Calculated properties

- NiTe₃(001) (C2/m, monoclinic), no spin: r²SCAN+rVV10 work function Φ 4.47 eV
- La₂BC(401) (C2/m, monoclinic): GGA-PBEsol work function Φ 2.73 eV